Computed values

tetragonal CaMg2Ag4 (I4/mmm); DFT-PBEsol; bulk modulus K 65 GPa
wurtzite AlN (P63mc), -0.5% uniaxial strain along [0001]; DFT-r2SCAN; lowest zone-centre optic mode frequency (negative when imaginary) 250.8 cm^-1; mean phonon thermal conductivity κph at a temperature of 300 K 336.1 W/(m·K); lattice thermal conductivity perpendicular to the c axis at 300 K 347.9 W/(m·K); lattice thermal conductivity in the c direction at 300 K 312.5 W/(m·K); Tr(κL)/3 at 300 K with zero isotopic mass variance 336.5 W/(m·K); vs experiment: AlN (P63mc): thermal conductivity = 2.5 W/(cm K) (single crystal, 300 K, grown by sublimation); unstrained AlN (P63mc): thermal conductivity = 180 W/(m K) (substrate ceramic); unstrained AlN (hexagonal, P63mc): thermal conductivity = 285 W/(m K)
monoclinic ordered Cd0.75Zn0.25Se0.25Te0.75 (Cm); Stillinger-Weber (force field); arithmetic mean of the Voigt and Reuss shear moduli 22.17 GPa; Hill-averaged Young's modulus 57.65 GPa; Poisson's ratio (Hill) 0.300; polycrystalline longitudinal sound velocity 3.655 km s⁻¹; aggregate shear-wave velocity VS 1.953 km s⁻¹; ΘD (elastic) 207.0 K
ZrAuAl (P-6m2); r2SCAN+rVV10; ρ0λ within the basal plane 16.96 10⁻¹⁶ Ω m²; ρλ along the c-axis 10.76 10⁻¹⁶ Ω m²
trigonal BaGaSb (P3m1); DFT-r2SCAN (remark: doubtful: the gap is so narrow that the bands may be inverted); mh* (harmonic average over directions) 0.311 m_e
tetragonal ordered Si0.125Ge0.875 (I-42m); DFT-r2SCAN; density ρ 4.962 g cm⁻³; avg. NN distance rNN 2.426 Å; lattice parameter a 5.641 Å; lattice parameter c 11.28 Å; ⟨d⟩ from the Si site to its 4 NNs 2.408 Å
orthorhombic Sr3PdAs4 (Immm), -1.2% (001) biaxial strain; HSE12s; strain energy 2.469 meV per atom; average in-plane normal stress (+ tensile, − compressive) -1.224 GPa
orthorhombic VCu2 (Cmcm); MACE-MPA-0 (machine-learned potential); arithmetic mean of the Voigt and Reuss shear moduli 49.77 GPa; Hill-averaged Young's modulus 133.4 GPa; highest phonon frequency at q = 0 for the cell used in the calculation 225.1 cm^-1; Poisson's ratio (Hill) 0.341; polycrystalline longitudinal sound velocity 5.111 km s⁻¹; aggregate shear-wave velocity VS 2.513 km s⁻¹
AlB2-type ZrB2 (P6/mmm), -0.5% (10-10) biaxial strain; DFT-r2SCAN (remark: without LO-TO splitting); ω_max(Γ) 788 cm^-1
rhombohedral Sc6WO12 (R-3), strained +3.6% in shear between [1-100] and [0001]; DFT-r2SCAN; calculated direct band gap 3.725 eV
tetragonal ordered Mg0.5Hg0.5GeAs2 (I-4), under uniaxial strain of +2.4% in the [001] direction; PET-OMAD-S (machine-learned potential) (remark: without LO-TO splitting); ω_max(Γ) 286 cm^-1
monoclinic NaO2F2 (C2/m); DFT (LDA); formation enthalpy -1.41 eV per atom
orthorhombic Ta3Ir5 (Amm2); DFT-PBEsol; average volume per atom 15.2 Å³/atom
tetragonal CdSnZn2Te4 (I-4), under uniaxial strain of +1.5% in the [001] direction; DFT (LDA); strain energy 0.386 meV per atom; tension-positive uniaxial stress 0.272 GPa
HfZrC2 (P4/mmm); DFT-PBEsol; formation enthalpy -0.98 eV per atom
monoclinic ordered Mg0.25Cd0.25Zn0.5Te0.5Se0.5 (C2); PET-OMAD-S (machine-learned potential); aggregate shear-wave velocity VS 1.879 km s⁻¹; ΘD (elastic) 207.8 K
tetragonal Rb2MgGeTe4 (I-42m), +0.8% (100) biaxial strain; DFT (LDA); calculated direct band gap 0.850 eV
monoclinic fergusonite LuNbO4; DFT-HSE06; calculated VBM–CBM gap 5.30 eV
orthorhombic InAl2NP2 (Imm2); DFT (LDA); formation enthalpy -0.61 eV per atom
Rb6OPo2 (P-3m1); DFT (LDA); calculated VBM–CBM gap 0.93 eV
orthorhombic MoC (Cmcm), in the MoB lattice; PET-MAD-S 1.6 (machine-learned potential); lowest zone-centre optic mode frequency (negative when imaginary) 67.39 cm^-1
rhombohedral LaNi2Sn (R-3m); vdW-DF-C09; average volume per atom 19.3 Å³/atom
LiLuNiSn (F-43m), +2% biaxial strain in the (001) plane, other dimensions held; DFT-HSE06; avg. NN distance rNN 2.825 Å; shortest Sn nearest-neighbour distance 2.825 Å; d_max from Sn to its first coordination shell 2.825 Å
tetragonal Sr2CoAuO (P4/mmm); DFT (LDA); density of electronic states g(E) within roughly 0.2 eV on either side of the Fermi level 0.506 states/eV per atom; near-EF spin polarization -4.22 %; maximum atom-resolved spin moment 0.775 Bohr magnetons
tetragonal LaHg3Al (I4mm), +1% (001) biaxial strain; DFT-r2SCAN; out-of-plane strain normal to (001) -1.077 %
MgCd2Zn3O6 (P3m1); DFT-r2SCAN; formation enthalpy -1.64 eV per atom
YTeCl (P4/nmm); DFT-r2SCAN (remark: without LO-TO splitting); ω_max(Γ) 272 cm^-1
monoclinic ordered ZnSe0.2S0.6Te0.2 (Cm); DFT-PBEsol; effective mass of electrons 0.13 m_e
tetragonal FeCu4S4 (I-42m), under uniaxial strain of +1% in the [001] direction; MACE-MPA-0 (machine-learned potential); strain energy 0.321 meV per atom; tension-positive uniaxial stress 0.620 GPa
orthorhombic K3AlP2 (Ibam), (001) biaxial strain, ε∥ = +2.4%, ε⊥ = 0; DSH; calculated direct band gap 1.829 eV
tetragonal RbIn4I5 (I4/m), (001) biaxial strain, ε∥ = +2.25%, ε⊥ = 0; DFT-r2SCAN (remark: without LO-TO splitting); ω_max(Γ) 106 cm^-1
orthorhombic Rh2CdPb3 (Fmmm); DFT-HSE06; lowest zone-centre optic mode frequency (negative when imaginary) -49.07 cm^-1